With PBE0-D3(BJ)//ωB97X-D3(BJ), we obtain for gaseous GaOI (name: iodooxogallium) (remark: not checked against measurements) a vertical ionization energy of 9.68 eV, an adiabatic ionization energy of 9.47 eV and an adiabatic electron affinity of 1.95 eV.
With ωB97M-V//ωB97X-D3(BJ), we obtain for gaseous W(CO)(NO) (name: carbonyl(nitrosyl)tungsten) (remark: not checked against measurements) a vertical ionization energy of 7.38 eV.
Calculations on gaseous TaF2Cl3 (name: trichlorodifluorotantalum) with B2GP-PLYP-D3(BJ)//ωB97X-D3(BJ) (remark: not checked against measurements) yield a vertical ionization energy of 12.41 eV, an adiabatic ionization energy of 10.70 eV, a vertical electron affinity of 1.42 eV, an adiabatic electron affinity of 2.23 eV and an anion vertical detachment energy of 2.67 eV.
With B2GP-PLYP-D3(BJ)//ωB97X-D3(BJ), we obtain for gaseous NEt (name: ethylnitrene) (remark: not checked against measurements) a vertical ionization energy of 10.65 eV, an adiabatic ionization energy (the cation is rearranged) of 6.90 eV, a vertical electron affinity of 0.03 eV and an anion vertical detachment energy of 0.20 eV.
With PBE0-D3(BJ)//ωB97X-D3(BJ), we obtain for gaseous Si(O)H2 (name: dihydridooxosilicon) a vertical ionization energy of 10.69 eV.
Calculations on gaseous SeH(OiPr) (name: hydrido(isopropoxo)selenium) with B2GP-PLYP-D3(BJ)//ωB97X-D3(BJ) (remark: not checked against measurements) yield a vertical ionization energy of 8.96 eV, an adiabatic electron affinity of 0.60 eV and an anion vertical detachment energy of 2.42 eV.
Calculations on gaseous GeH2(NHMe2) (name: (dimethylamine)dihydridogermanium) with r2SCAN-D4//ωB97X-D3(BJ) (remark: not checked against measurements) yield a vertical ionization energy of 7.62 eV, an adiabatic ionization energy of 7.00 eV, an adiabatic electron affinity (the anion is in loosely held pieces) of 0.32 eV and an anion vertical detachment energy (the anion is in loosely held pieces) of 1.59 eV.
Calculations on gaseous C3F6 (name: hexafluoropropene) with r2SCAN-D4//ωB97X-D3(BJ) (remark: this method's mean absolute error is over its lab check's limit) yield a vertical ionization energy of 10.62 eV and an adiabatic electron affinity of 0.42 eV.